At the r²SCAN+SOC level, hole carriers in Ag1 Cu1 In2 Te4 (I-42m, No. 121) (remark: The undoped crystal's own electrons and holes change the coefficient by 10 μV/K or more up to 10¹⁸ per cm³ at 300 K, up to 10¹⁹ at 600 K and up to 10²⁰ at 900 K, and the second set's often at heavier doping and lower temperature too. Those values, of which some even have their sign reversed, hang on the gap, and on giving electrons and holes the same relaxation time. r2SCAN usually makes a gap too narrow. HSE06 gives these bands a gap of 0.52 eV) shows an absolute Seebeck coefficient S(T = 900 K) at doping level N = 1e+18 cm⁻³ of -108 uV/K, an absolute Seebeck coefficient S(T = 900 K) at doping level N = 1e+19 cm⁻³ of -16 uV/K, an absolute Seebeck coefficient S(T = 900 K) at doping level N = 1e+20 cm⁻³ of 203 uV/K and an absolute Seebeck coefficient S(T = 900 K) at doping level N = 1e+21 cm⁻³ of 95 uV/K.
At the r2SCAN level, Al2 O6 Si1 Sr1 (C2/c, No. 15) shows a maximum polar-mode LO frequency ω$_{LO}$ of 1138 cm-1.
At the PBEsol+SOC level, L12 TiPt$_{3}$ (Pm-3m, No. 221) shows a ħω_ph at 50% of cumulative ρ(77 K) of 14 meV.
At the r2SCAN level, Al 2p core-level photoemission in 3R-silver aluminium oxide (reference: aluminium, in space group 225) shows a binding energy relative to the valence band maximum of 72.60 eV, a ΔBE of -0.10 eV, a core-level shift in the initial-state approximation of -2.08 eV and a screening contribution to ΔE$_{B}$ of 1.98 eV.